DD-r2SCAN run on fluorite CaF₂, Ca-site vacancy, net magnetization 1 μB (q = +1), 0 μB (q = 0) (remark: one vibration describes it poorly; from an extrapolated curve; such barriers missed their lab check, and real ones can be far lower) finished: classical thermal barrier for electron capture from the 1D configuration-coordinate model, starting charge state +1 = 2.20 eV, ΔE_b for hole capture, q = 0 (classical, from potential energy curves along the configuration coordinate) = 0.06 eV
HISS run on Si, substitutional Zn dopant complexed with an interstitial Cu atom, net magnetization 2 μB (q = +1), 1 μB (q = 0) (remark: the spin is unsure) finished: mass-weighted displacement ΔQ between charge states +1 and 0 = 1.66 amu^½ Å, peak atomic displacement for the +1/0 charge-state pair = 0.15 Å
DLPNO-CCSD(T)/CBS//B3LYP-D4 plus ωB97M-V/SMD solvation run on the aqueous reaction SiF2(OH)(CH3) + H2O2 → SiF2(OH)(OCH3) + H2O, undissociated molecules at 1 mol/L in pure water, no explicit solvent (remark: checked against only a few measurements) finished: G(products) − G(reactants) at 25 °C = -326.3 kJ mol⁻¹
rev-vdW-DF2 run on AlCpCl2 adsorbed on Al/Cu-terminated θ-CuAl2(101) (remark: this method missed its lab check on binding energies) finished: free energy of adsorption with harmonic vibrational contributions at 200 °C and 10 Pa = -0.37 eV, free energy of adsorption with harmonic vibrational contributions at 300 °C and 10 Pa = -0.11 eV, free energy of adsorption with harmonic vibrational contributions at 400 °C and 10 Pa = 0.15 eV
RPBE at r2SCAN's lattice run on ordered Hf₀.₅Zr₀.₅O₂ [Pc], S substituting for O, polar orthorhombic phase, Hf and Zr in alternate (001) planes, charge +2, at a 3-fold site of O, C1 symmetry, atom: the defect's S, with 1 O, 2 Hf and 2 Zr as neighbours finished: Einstein frequency along the stiffest axis (all other atoms fixed) = 505 cm-1
r²SCAN run on α-quartz SiO2 [P3221], C on O's site next to F on O's site, net spin 1 μB at charge 0 and 0 μB at charge -1 (remark: such energies were too low in their lab check) finished: vertical optical emission energy, conduction band to defect, charge 0 before capture = 1.81 eV, vertical photoionization energy for electron emission from charge state -1 = 4.11 eV, classical (Franck-Condon) emission energy for radiative hole capture at charge -1 = 2.49 eV, Franck-Condon photoionization energy for hole release from charge 0 = 4.80 eV
PBEsol on rescaled r2SCAN geometries run on Au [Fm3̄m], interstitial Cl atom, energetically most favorable site, Cl supplied by HCl precursor, H₂ given off (remark: not checked against measurements; the small cell strains the interstitial, raising its energy) finished: solution energy E_sol excluding zero-point energy = 4.27 eV, solution energy E_sol with r²SCAN ZPE = 4.27 eV
r2SCAN on HSE06 geometries run on monoclinic Ga₂O₃, Li substituting for Ga complexed with N substituting for O, charge +2, spin 1/2, on the Ga site with 4 O at a mean 1.84 Å and the O site with 3 Ga at a mean 1.87 Å, about C1 symmetry, nucleus: Ga with 6 O at 1.91 to 2.17 Å, 3.03 Å from the atom with the most spin finished: C_Q(⁶⁹Ga) = -15.1 MHz, integrated spin magnetization in the atom's Voronoi volume = 0.009 electrons
r2SCAN-D4/SMD//B3LYP-D4 run on aqueous cleavage of the Si-O bond of Si(OH)-O at a corner of the cube Si8O12, whose other corners bear H (a cluster model of SiO2) by acid hydrolysis with H3O⁺, 3 additional explicit H₂O, etchant at 1 mol L⁻¹, associative reaction path (remark: this method missed its lab check; the change with temperature is unreliable; probably too high, as the hydronium must stay beside the bond) finished: log10 of the reaction rate per bond in 1/s from the Eyring equation at 80 °C with 1 M etchant = -3.3, log10 of the reaction rate per bond in 1/s from the Eyring equation at 160 °C with 1 M etchant = -2.0
HSE run on α-Al₂O₃, Ta substituting for Al, net magnetization 0 μB (q = +2), 1 μB (q = +1) (remark: such energies were too low in their lab check) finished: vertical optical emission energy, conduction band to defect, charge +2 before capture = 2.46 eV, vertical photoionization energy for electron emission from charge state +1 = 4.91 eV, classical (Franck-Condon) emission energy for radiative hole capture at charge +1 = 3.21 eV, Franck-Condon photoionization energy for hole release from charge +2 = 5.65 eV
r2SCAN-D4//ωB97X-D3(BJ) run on ligand-exchange pathway from Ir(CH₂CHCH₂)(CO)₃ + Zn(C₂H₅)₂ to Ir(C₂H₅)(CO)₃ + Zn(CH₂CHCH₂)(C₂H₅) in the gas phase (remark: not checked against measurements; DFT didn't confirm the whole path; the saddle lies below the separated products; part of the path wasn't followed, so the barrier may be higher) finished: enthalpy of the singlet transition state relative to the separated reactants at 298 K = -1.3 kJ mol⁻¹
LDA run on perovskite SrTiO3 with 4 Ba for Sr in 8 formula units, one quasi-random cell, (111) film at 0% biaxial strain, space group Cc, pseudocubic axes a ≤ b ≤ c, single domain at 0 K and fixed strain (remark: the same calculation in r2SCAN+rVV10 missed its lab check; for one orientation of the dopants; the cell is polar, so this may be a frozen ferroelectric's response; omits the quantum motion that keeps real SrTiO3 non-polar) finished: smallest principal component of the static permittivity tensor = 133, middle eigenvalue of ε_static = 277, largest eigenvalue of the static dielectric tensor = 286
r2SCAN+rVV10 run on TiO₂-ended tetragonal SrTiO₃(001) after HCl adsorption at 5.0 per nm² on the bare surface, 1.21 nm² supercell (remark: a rebuilt layer, which a real surface needn't reach; from a provisional projection) finished: ICOHP_avg,before of retained Ti–O back bonds for surface Ti that ends up bonded to 1 added Cl = -4.90 eV, ICOHP_avg,after of retained Ti–O back bonds for surface Ti coordinated by 1 added Cl = -4.66 eV
binary-encounter-Bethe (BEB) theory on G0W0 levels//ωB97X-D3(BJ) run on gaseous PO(OH), name: hydroxooxophosphorus (remark: not checked against measurements) finished: electron-impact total ionization cross section (TICS) at 100 eV = 6.30 Å², electron-impact total ionization cross section (TICS) at 200 eV = 5.28 Å², electron-impact total ionization cross section (TICS) at 500 eV = 3.23 Å², electron-impact total ionization cross section (TICS) at 1000 eV = 1.99 Å²
r2SCAN+rVV10 + transition-state theory with a kT/h prefactor run on regular Al-O bond near the interface of Al₂O₃-covered Si(001), 1.8 Å into the amorphous Al2O3 from interface 1, the upper (001) face of Si against Al2O3, total charge 0, reaction: Al-O + H2O → Al-OH + H-O (remark: one path at one site in one model; an end point may not be fully relaxed; more than one step, with one saddle converged; not checked against measurements) finished: log10(k_rev/s⁻¹) with zero-point energy correction at 125 °C = 1.3, log10(k_rev/s⁻¹) with zero-point energy correction at 400 °C = 6.3
LAK on r2SCAN geometries run on amorphous oxide of Ga and Zn in the atomic ratio 1:5, O atom (bonded to 2 Ga and 1 Zn; 3.60 Å from the defect) at an O vacancy (charge 0; the missing O was bonded to 2 Ga and 1 Zn; nearest metals Ga at 1.6 Å, Ga at 1.8 Å, Zn at 2.5 Å, Zn at 3.0 Å and Zn at 3.4 Å) (remark: such values missed their lab check; a learned potential made the glass) finished: C_Q(¹⁷O) = 4.90 MHz
DD-r2SCAN run on zinc-blende CdTe [F-43m], Ru on Cd's site, net spin 3 μB at charge +1 and 4 μB at charge 0, in a metastable form at charge +1 (remark: a lower electronic state was found; such barriers missed their lab check, and real ones can be far lower) finished: classical thermal barrier for electron capture from the 1D configuration-coordinate model, starting charge state +1 = 1.21 eV
DD-PBE0 run on an O vacancy in amorphous In-Sb oxide (In:Sb = 5:1), 10 sampled sites that can trap electrons, Fermi level at the conduction band minimum (remark: a learned potential made the glass; not checked against measurements) finished: percentage of sites favoring the 0 charge state energetically = 50 %, percentage of sites favoring the +2 charge state energetically = 50 %
r2SCAN on rescaled PBEsol geometries run on Co [P6₃/mmc], free-standing (0001) slab, 1.19 nm thick,, thickness: 6 atomic layers, top-side adsorbate: ordered N at 9.6 atoms/nm², temperature: 300 K, transport direction: [11̄00] (remark: not checked against measurements; for the clean film: a lower magnetic state may have been missed) finished: ballistic conductance relative to the clean film along the same crystal direction = 0.900
ωB97M-V/SMD//B3LYP-D4 run on the aqueous cleavage of the Si-H bond of Si(OSiH3)2(SiH3)-H (a cluster model of silicon's native oxide) by F⁻ with NH4⁺, 3 further explicit waters, etchant at 1 mol/L, its parts already together, associative path (remark: this method missed its lab check) finished: largest free energy barrier at 25 °C measured from the reactants or any preceding minimum = 63.0 kJ mol⁻¹, per-bond log10 TST rate (rate in s⁻¹) for 1 M preassociated etchant at T = 25 °C = 1.8
r2SCAN+rVV10 run on Na adatom on bare GaN(101̄0) (remark: this method missed its lab check on barriers; may depend on the cell and k-mesh) finished: lowest-barrier direction's hop activation energy = 0.117 eV
rev-vdW-DF2 run on reaction AlH(CH₃)₂* → AlH(CH₃)* + CH₃* on Al/Ir-terminated IrAl(110) precovered with 9.8 F per nm², supercell area of 1.02 nm² (remark: the layer has a lower arrangement that the search missed; the saddle has no imaginary mode on a rigid slab; the surface itself rearranges; the layer rearranges into a higher form than its reference, and a lower one may exist; the search may have missed a lower arrangement of the layer; may include a further rebuilding of the surface) finished: d(Al–C) at the transition state for the bond being cleaved = 2.78 Å, net atomic Bader charges summed over the adsorbate in the transition state = 1.21 e, E_ZPE(TS) − E_ZPE(IS) = -0.01 eV
harmonic transition-state theory on rev-vdW-DF2 run on reaction Ir(CH2CHCHCH2)(Cp)* → Ir(cyclo[CCHCHCHCH])(CH2CHCHCH2)* + H* on Ir(111) precovered with 1.9 (Cp) per nm², supercell area of 1.61 nm² (remark: this method missed its lab check on clean surfaces' barriers; the layer has a lower arrangement that the search missed; may be too fast, as any rise to the separated fragments isn't counted) finished: lg(k_fwd/s⁻¹) at 200 °C = 11.0, lg(k_fwd/s⁻¹) at 300 °C = 11.3, lg(k_fwd/s⁻¹) at 400 °C = 11.6
PBEsol on HSE06 geometries run on 4H-SiC, Sc substituting for Si complexed with a C-site vacancy, 4H polytype, charge -2, spin 1/2, on the hexagonal site of C and the quasi-cubic site of Si, about Cs symmetry, nucleus: Si with 4 C at 1.85 to 1.89 Å, 5.25 Å from the atom with the most spin, mean of 2 alike finished: integrated spin magnetization in the atom's Voronoi volume = 0.007 electrons
r²SCAN run on H_i near the HfO₂/InAs(001) interface with In termination, 7.1 Å into the InAs from interface 2, the lower cation-terminated (001) face of InAs against HfO2, bonded to 1 As at charge +1, bonded to 1 In at charge -1 (remark: one site in one model; one charge is only metastable; its depth differs with its charge; the same calculation in HSE06 missed its lab check) finished: +1/0 trap level above the InAs valence band edge = 1.09 eV, +1/-1 trap level above the InAs valence band edge = 0.65 eV, 0/-1 trap level above the InAs valence band edge = 0.20 eV
rev-vdW-DF2//r2SCAN+rVV10 run on otherwise clean InN(10-10), reaction OH* + H* → O* + H2(g) (elimination from an adsorbed fragment; the group's H leaves with the other site's H) at two bonded surface atoms (In-OH and N-H), 1.61 nm² cell (remark: not checked against measurements; a spin crossing wasn't calculated; its electronic state is in doubt; the path's product lies well above the lowest; the surface rearranged as it relaxed) finished: E_a,rev (from adsorbed products) = 0.16 eV
r2SCAN on HSE06 geometries run on bixbyite In2O3 [Ia-3], Cr on In's site, charge +2, spin 1/2, on the In site with 6 O at a mean 2.19 Å, about C2 symmetry, nucleus: In with 5 O at 2.14 to 2.17 Å, 3.47 Å from the atom with the most spin, mean of 2 alike (remark: the isotropic part lacks core polarization) finished: indium-115 isotropic HFC constant = 40.8 MHz, b(¹¹⁵In) (A∥ = a + 2b) = 1.07 MHz
r2SCAN on r2SCAN+rVV10 geometries run on H/Ru(0001) (1 ML, fcc hollow), C atom (in C8H22N2Si; bonded to N and 3 C; C-N 1.48 Å, C-C 1.53 Å) of reacted SiH2(NHtBu)2 (turned into C8H23N2Si (with H from the slab, on Ru)), adsorbed at a surface density of 0.63 × 10¹⁴ per cm² (remark: other products may be lower) finished: Q_Bader of C (ground state) = 0.43 e
BEEF-vdW on rev-vdW-DF2 geometries run on bare (0001)-oriented rhenium surface, ordered monolayer of the thiol C10H5F17S (R-SH → RS* + ½ H2, R = 1H,1H,2H,2H-perfluorodecyl), 3.81 molecules/nm², 1 per cell (remark: not checked against measurements) finished: grafting energy per molecule from the vapour onto the ungrafted surface (favourable when negative) = -2.38 eV, bare-surface work function Φ_0 = 5.24 eV
r²SCAN run on nitrogen dangling bond with three Ga neighbours plus an added Cl atom, near the interface of Si₃N₄ grown on the polar faces of Al₀.₂₅Ga₀.₇₅N, 1.0 Å into the Al₀.₂₅Ga₀.₇₅N from its (0001̄) nitrogen-face interface with Si₃N₄ (interface 2) (remark: one site in one model; a metastable level in HSE06; a lower structure may be missing; the passivant doesn't stay bonded at the defect; the defect moves or rebonds away from this site; the same calculation in HSE06 missed its lab check) finished: -1/-2 trap level above the Al₀.₂₅Ga₀.₇₅N valence band edge = 1.20 eV
RPBE//rev-vdW-DF2 run on reaction RuCl2(CO)3* → RuCl2(CO)2* + CO* on Ru/Si-terminated CsCl-type RuSi(110) precovered with 6.2 CH3 per nm², supercell area of 0.97 nm² (remark: the surface itself rearranges; the layer rearranges into a higher form than its reference, and a lower one may exist; an adsorbed state may be short-lived; the reactant is unbound in this method, so this means little) finished: activation energy (E_a) relative to the adsorbed reactant state = 0.61 eV
binary-encounter-Bethe (BEB) theory on G0W0 levels//ωB97X-D3(BJ) run on gaseous Sn(Me-amd)2, name: bis(N,N'-dimethylacetamidinato)tin (remark: not checked against measurements) finished: electron-impact total ionization cross section (TICS) at 8 eV = 0.365 Å², electron-impact total ionization cross section (TICS) at 10 eV = 1.86 Å², electron-impact total ionization cross section (TICS) at 12 eV = 3.82 Å², electron-impact total ionization cross section (TICS) at 15 eV = 7.59 Å², electron-impact total ionization cross section (TICS) at 20 eV = 15.7 Å², electron-impact total ionization cross section (TICS) at 30 eV = 27.1 Å²